Simulation summary

Task: estimate the r2SCAN+rVV10 on rev-vdW-DF2 geometries result for an ordered monolayer of the phosphonic acid C12H27O3P (R-PO(OH)2 → RPO3H* + ½ H2, R = dodecyl) on clean copper (111) surface (3.64 molecules per nm², 1 per cell) (remark: not checked against measurements).
Answer: grafting energy per molecule from the vapour onto the ungrafted surface (favourable when negative) -2.59 eV and work function of the unfunctionalized surface 4.95 eV

Q: What does optB88-vdW on rev-vdW-DF2 geometries give for an ordered monolayer of the silanetriol C11H26O3Si (O-H* + R-Si(OH)3 → O-Si(OH)2R* + H2O, R = undecyl) on hydroxylated α-Al2O3(0001), with 15.3 bridging OH per nm² (5.11 molecules per nm², 1 per cell) (remark: not checked against measurements; the silanes aren't cross-linked)?
A: The grafting energy per molecule from the vapour onto the ungrafted surface (favourable when negative) is -1.25 eV.

Task: estimate the BEEF-vdW on rev-vdW-DF2 geometries result for an ordered monolayer of the sulfonic acid C4H10O3S (R-SO3H → RSO3* + ½ H2, R = butyl) on clean molybdenum (110) surface (4.09 molecules per nm², 2 per cell) (remark: not checked against measurements).
Answer: grafting energy per molecule from the vapour onto the ungrafted surface (favourable when negative) -2.40 eV and work function of the unfunctionalized surface 4.79 eV

Q: What does optB88-vdW on rev-vdW-DF2 geometries give for an ordered monolayer of the carboxylic acid C11H5F17O2 (R-COOH → RCOO* + ½ H2, R = 1H,1H,2H,2H-perfluorodecyl) on bare W(110) (2.83 molecules per nm², 1 per cell) (remark: not checked against measurements)?
A: The grafting energy per molecule from the vapour onto the ungrafted surface (favourable when negative) is -3.32 eV.

Task: estimate the rev-vdW-DF2 result for an ordered monolayer of the sulfonic acid C4H10O3S (R-SO3H → RSO3* + ½ H2, R = butyl) on bare Ru(0001) (3.17 molecules per nm², 1 per cell) (remark: not checked against measurements).
Answer: grafting energy per molecule from the vapour onto the ungrafted surface (favourable when negative) -2.05 eV, ΔE_rxn per unit area (vs uncoated surface + gas, negative if exothermic) -6.5 eV/nm² and work function of the unfunctionalized surface 5.38 eV

Q: What does optB88-vdW on rev-vdW-DF2 geometries give for an ordered monolayer of the carboxylic acid C9H18O2 (R-COOH → RCOO* + H*, R = octyl, H* on a surface anion) on bare m-HfO2(-111) surface (2.29 molecules per nm², 1 per cell) (remark: not checked against measurements)?
A: The grafting energy per molecule from the vapour onto the ungrafted surface (favourable when negative) is -3.54 eV.

Q: What does r2SCAN+rVV10 on rev-vdW-DF2 geometries give for an ordered monolayer of the aminosilane C12H29NSi (O-H* + R-SiMe2(NMe2) → O-SiMe2R* + HNMe2, R = octyl) on α-SiO2(0001) (quartz) bearing 9.7 geminal Si-OH groups per nm² (3.25 molecules per nm², 2 per cell) (remark: not checked against measurements)?
A: The grafting energy per molecule from the vapour onto the ungrafted surface (favourable when negative) is -0.78 eV.

Task: estimate the rev-vdW-DF2 result for an ordered monolayer of the phosphonic acid C4H11O3P (R-PO(OH)2 → RPO3H* + H*, R = butyl, H* on a surface anion) on pristine anatase TiO2(101) (3.45 molecules per nm², 2 per cell) (remark: not checked against measurements).
Answer: grafting energy per molecule from the vapour onto the ungrafted surface (favourable when negative) -2.42 eV and ΔE_rxn per unit area (vs uncoated surface + gas, negative if exothermic) -8.3 eV/nm²